{"compound": "bare Cu(111)", "system": "reaction [C5H7O2]* + Ru(PhEt)(Et-chd) → [C5H7O2]Ru(PhEt)* + Et-chd (Ru(PhEt)(Et-chd) = (1-ethyl-1,4-cyclohexadiene)(ethylbenzene)ruthenium) at a full inhibitor layer of acetylacetone (enol) (bound by Hacac → C5H7O2* + ½ H2; 2.7 per nm²), 1.48 nm² cell, gas at 10 Pa", "method": "transition-state theory on optB88-vdW//r2SCAN+rVV10", "remark": "not checked against measurements; from a constrained structure, not a true saddle; the true top may be higher; with estimated vibrations", "Arrhenius activation energy of the reaction from the adsorbed state (250 °C) [eV]": 1.53, "log10 of the rate constant of the reaction from the adsorbed state in s⁻¹ (250 °C)": 1.1, "log10 of the reaction probability per collision (250 °C)": -9.8}
{"compound": "bare TiN(100)", "system": "reaction NiCp2 → Ni(C5H5)* + C5H5* (NiCp2 = bis(cyclopentadienyl)nickel) at a full inhibitor layer of aniline (bound by aniline → C6H6N* + ½ H2; 4.5 per nm²), 1.78 nm² cell, gas at 10 Pa", "method": "transition-state theory on r2SCAN+rVV10", "remark": "not checked against measurements; from a constrained structure, not a true saddle; its electronic state is in doubt; the final products' energy is unknown; with estimated vibrations", "log10 of the net rate per site in s⁻¹, ignoring competing reactions (150 °C)": -89.1, "log10 of the net rate per site in s⁻¹, ignoring competing reactions (250 °C)": -72.0, "log10 of the net rate per site in s⁻¹, ignoring competing reactions (350 °C)": -60.4}
{"compound": "amorphous HfO₂ surface with an OH density of 6.7 nm⁻²", "system": "(cyclopentadienyl)tris(dimethylamido)hafnium adsorbed on a full inhibitor layer of 1-hexyne (bound by BuCCH + OH* → C6H9* + H2O; 5.0 per nm²), less one molecule per cell,, cell footprint 1.19 nm²", "method": "transition-state theory on optB88-vdW//r2SCAN+rVV10", "remark": "not checked against measurements; one patch of a glass that a learned potential made; with estimated vibrations", "Arrhenius activation energy of molecular desorption (250 °C) [eV]": 1.03, "log10 of the rate constant of molecular desorption in s⁻¹ (150 °C)": 6.8, "log10 of the rate constant of molecular desorption in s⁻¹ (250 °C)": 9.2, "log10 of the rate constant of molecular desorption in s⁻¹ (350 °C)": 10.7}
{"compound": "amorphous SiO₂ surface with an OH density of 4.1 nm⁻²", "system": "H2 adsorbed on a full inhibitor layer of butyltrihydroxysilane (bound by Si(nBu)(OH)3 + H* → SiC4H11O2* + H2O; 2.8 per nm²), 1.45 nm² periodic slab, gas held at 10 Pa", "method": "transition-state theory on r2SCAN+rVV10", "remark": "this method missed its lab check on layers' densities and losses; one patch of a glass that a learned potential made; the slab has a lower form", "log10 of the equilibrium fractional coverage by the intact molecule, ignoring reactions (250 °C)": -7.6}
{"compound": "pristine Ru(0001)", "system": "reaction Ru(acac)2(CO)2 → Ru(acac)(CO)2* + acac* (Ru(acac)2(CO)2 = bis(acetylacetonato)dicarbonylruthenium) at a full inhibitor layer of butanethiol (bound by BuSH → C4H9S* + ½ H2; 5.7 per nm²), less one molecule per cell,, 1.57 nm² periodic slab, gas held at 10 Pa", "method": "transition-state theory on optB88-vdW//r2SCAN+rVV10", "remark": "not checked against measurements; from a constrained structure, not a true saddle; with estimated vibrations", "log10 of the rate constant of the reaction from the adsorbed state in s⁻¹ (250 °C)": -30.4}
{"compound": "hydroxylated wurtzite ZnO(0001), with 5.6 bridging OH per nm²", "system": "reaction HfCl4 → HfCl3* + Cl* at a full inhibitor layer of butanethiol (bound by BuSH + OH* → C4H9S* + H2O; 5.5 per nm²), 1.44 nm² cell", "method": "r2SCAN+rVV10", "remark": "an unconfirmed saddle; other bonds change too; the polar slab has an unscreened field", "reacting Hf-O distance at the transition state [Å]": 2.76, "reacting Cl-Zn distance at the transition state [Å]": 2.36, "reacting Hf-Cl distance at the transition state [Å]": 2.57, "reacting O-Zn distance at the transition state [Å]": 1.92}
{"compound": "bare W(110)", "system": "MoO2Cl2 adsorbed on a full inhibitor layer of butanethiol (bound by BuSH → C4H9S* + ½ H2; 6.1 per nm²), less one molecule per cell,, 1.48 nm² cell, gas at 10 Pa", "method": "transition-state theory on r2SCAN+rVV10", "remark": "not checked against measurements; it binds more strongly between the inhibitors; the adsorbed precursor is ionized, so this holds only at about one per cell; the reference layer relaxed to a lower form; with estimated vibrations", "log10 of the equilibrium fractional coverage by the intact molecule, ignoring reactions (400 °C)": -5.4}
{"compound": "wurtzite CoO(0001) with 5.7 bridging OH per nm² (a model of native cobalt oxide)", "system": "reaction O-H* + HfCp2Me2 → O-Hf(C5H5)2Me* + CH4 (HfCp2Me2 = bis(cyclopentadienyl)dimethylhafnium), cell footprint 1.40 nm²", "method": "optB88-vdW//r2SCAN+rVV10", "remark": "r2SCAN+rVV10 missed its lab check on barriers; an approximate top, which may be no true saddle; the saddle covers only part of the step; this method nearly closes the oxide's gap", "activation barrier (from the adsorbed state) [eV]": 0.39, "transition-state energy (relative to the separated reactants) [eV]": -0.48}
{"compound": "amorphous Al₂O₃ surface with an OH density of 7.2 nm⁻²", "system": "reaction O-H* + WOCl4 → O-WOCl3* + HCl at a full inhibitor layer of (dimethylamino)trimethylsilane (bound by SiMe3(NMe2) + H* → SiC3H9* + C2H7N; 2.7 per nm²), less one molecule per cell,, cell footprint 1.11 nm²", "method": "optB88-vdW//r2SCAN+rVV10", "remark": "not checked against measurements; one patch of a glass that a learned potential made; the slab has a lower form", "transition-state energy (relative to the separated reactants) [eV]": -0.90, "activation barrier (from the adsorbed state) [eV]": 0.55, "shift of the transition-state energy by the inhibitor (inhibited less uninhibited surface, each at its best site) [eV]": 0.40, "reaction energy (from the separated reactants to the adsorbed products) [eV]": -1.61, "reaction energy (from the separated reactants to the separated products) [eV]": -1.34}
{"compound": "OH/H-terminated Si(100)-(2×1) (one of each per dimer, all OH on the same side of the dimer row)", "system": "reaction Ru(tmm)(CO)3 → Ru(tmm)(CO)2* + CO (Ru(tmm)(CO)3 = tricarbonyl(trimethylenemethane)ruthenium) at a full inhibitor layer of (dimethylamino)trimethylsilane (bound by SiMe3(NMe2) + H* → SiC3H9* + C2H7N; 3.4 per nm²), cell footprint 1.18 nm²", "method": "HSE06-D3(BJ)//r2SCAN+rVV10", "remark": "not checked against measurements; a surface atom is drawn up, over an unknown barrier; from a constrained structure, not a true saddle; its electronic state is in doubt; other bonds change too", "transition-state energy (relative to the separated reactants) [eV]": 5.67, "activation barrier (from the adsorbed state) [eV]": 6.09, "shift of the transition-state energy by the inhibitor (inhibited less uninhibited surface, each at its best site) [eV]": 4.52}